Calculated properties

PtNi3Al4 [Cmmm]
functional: GGA-PBEsol
density of states within about 0.2 eV of the Fermi level: 0.398 states/eV per atom
shear modulus (Hill average): 69.84 GPa
Young's modulus (Hill average): 185.5 GPa
Poisson's ratio (Hill average): 0.328
longitudinal speed of sound in a polycrystal: 5.833 km/s
transverse speed of sound in a polycrystal: 2.951 km/s

PtPdSi2 [Pmc21], (010) surface, 12.2 Å film
functional: LDA
density of states within about 0.2 eV of the Fermi level: 0.446 states/eV per atom

VSn3S8 [P-3m1], freestanding sheet, 2-layer stack
functional: LDA
remark: doubtful: the cells may differ in a second way, such as a distortion that only some of them made, so their differences needn't come from the stated change
density of states within about 0.2 eV of the Fermi level: 0.291 states/eV per atom
spin polarisation near the Fermi level: 66.14 %
largest spin moment on one atom: 0.959 μB

rock-salt TiN (001) [Fm-3m], 8.5 Å slab
functional: GGA-PBEsol
density of states within about 0.2 eV of the Fermi level: 0.531 states/eV per atom

AuSn4, (001) thin film, thickness of about 10 Å, with substitution of the outermost Sn by Sb
functional: rev-vdW-DF2
density of states within about 0.2 eV of the Fermi level: 0.374 states/eV per atom

CoNiSi4 [P4/mmm]
functional: LDA
density of states within about 0.2 eV of the Fermi level: 0.180 states/eV per atom

Ti3Se4 [P63/m], (0001) surface, 3.6 Å film
functional: LDA
density of states within about 0.2 eV of the Fermi level: 0.878 states/eV per atom

TiCrSb2 [P-3m1]
functional: GGA-PBEsol
remark: doubtful
density of states within about 0.2 eV of the Fermi level: 0.508 states/eV per atom
spin polarisation near the Fermi level: -11.77 %

B33 ZrNi (001) [Cmcm], 12.2 Å slab
functional: GGA-PBE
density of states within about 0.2 eV of the Fermi level: 0.864 states/eV per atom

Mg (0001) [R-3m], 13.1 Å slab
functional: GGA-PBE
density of states within about 0.2 eV of the Fermi level: 0.435 states/eV per atom

Y2AlSnSi2 [C2/m], (010) surface, 6.2 Å film
functional: GGA-PBEsol
density of states within about 0.2 eV of the Fermi level: 0.516 states/eV per atom

TiFe3Co2 [Cmmm], (100) surface, 4.0 Å film
functional: AM05
remark: doubtful
density of states within about 0.2 eV of the Fermi level: 1.018 states/eV per atom
spin polarisation near the Fermi level: -46.36 %
largest spin moment on one atom: 2.555 μB

ZrTiSe4 [P2/m], sheet, 3 layers
functional: vdW-DF-cx
remark: doubtful
density of states within about 0.2 eV of the Fermi level: 0.161 states/eV per atom

MnPdGe [P-62m]
functional: r²SCAN
density of states within about 0.2 eV of the Fermi level: 0.288 states/eV per atom
spin polarisation near the Fermi level: -10.40 %
largest spin moment on one atom: 3.736 μB

LaAl3, (0001) thin film, thickness of about 9 Å, with substitution of the outermost Al by Au
functional: r²SCAN+rVV10
density of states within about 0.2 eV of the Fermi level: 0.605 states/eV per atom

delta′-NbN (10-10) [P63/mmc], 10.2 Å slab
functional: GGA-PBEsol
density of states within about 0.2 eV of the Fermi level: 0.504 states/eV per atom

hcp Cs (0001), 17.6 Å slab
functional: LDA
density of states within about 0.2 eV of the Fermi level: 1.084 states/eV per atom

MoN (11-20) [P63/mmc], 7.0 Å slab
functional: r²SCAN
density of states within about 0.2 eV of the Fermi level: 0.563 states/eV per atom

CoCu (11-20) [P-6m2], 3.7 Å slab
functional: optB86b-vdW
density of states within about 0.2 eV of the Fermi level: 1.159 states/eV per atom
spin polarisation near the Fermi level: -65.38 %
largest spin moment on one atom: 1.883 μB

Mo2Re (100) [Fmmm], 6.2 Å slab
functional: r²SCAN
density of states within about 0.2 eV of the Fermi level: 0.575 states/eV per atom

AuPdSn2 (11-20) [P-3m1], 6.3 Å slab
functional: GGA-PBE
density of states within about 0.2 eV of the Fermi level: 0.510 states/eV per atom

Ta2NbC3 (001) [Immm], 4.7 Å slab
functional: GGA-PBE
density of states within about 0.2 eV of the Fermi level: 0.654 states/eV per atom

LiFeP (100) [P4/nmm], 5.5 Å slab
functional: GGA-PBE
remark: doubtful
density of states within about 0.2 eV of the Fermi level: 0.916 states/eV per atom

WTiO4 (100) [I-4m2], 3.9 Å slab
functional: GGA-PBE
density of states within about 0.2 eV of the Fermi level: 0.509 states/eV per atom

CoFe, (110) thin film, with a thickness of about 10 Å
functional: GGA-PBEsol
density of states within about 0.2 eV of the Fermi level: 0.662 states/eV per atom
spin polarisation near the Fermi level: -52.13 %
largest spin moment on one atom: 2.851 μB

MgHg2 (100) [I4/mmm], 7.8 Å slab
functional: GGA-PBEsol
remark: doubtful
density of states within about 0.2 eV of the Fermi level: 0.322 states/eV per atom

Mo, (111) thin film, thickness of about 13 Å, with substitution of the outermost Mo by Au
functional: MS2
density of states within about 0.2 eV of the Fermi level: 0.663 states/eV per atom

LiBi2 [Cmcm]
functional: GGA-PBEsol
density of states within about 0.2 eV of the Fermi level: 0.411 states/eV per atom

CoPt, (110) thin film, thickness of about 11 Å, with substitution of the outermost Pt by Al
functional: GGA-PBE
density of states within about 0.2 eV of the Fermi level: 1.475 states/eV per atom
largest spin moment on one atom: 1.820 μB

BaPtSi, (001) thin film, roughly 10 angstroms thick, using the ordered phase's crystallographic axes, outermost platinum atoms replaced by germanium
functional: GGA-PBEsol
density of states within about 0.2 eV of the Fermi level: 0.502 states/eV per atom

WMo, (001) thin film, film thickness ~9 Å, {110}-oriented with respect to the parent cubic axes, Ru in place of the outermost Mo
functional: r²SCAN
density of states within about 0.2 eV of the Fermi level: 0.995 states/eV per atom

PtPdGeSi (100) [Pmn21], 7.2 Å slab
functional: optB86b-vdW
density of states within about 0.2 eV of the Fermi level: 0.398 states/eV per atom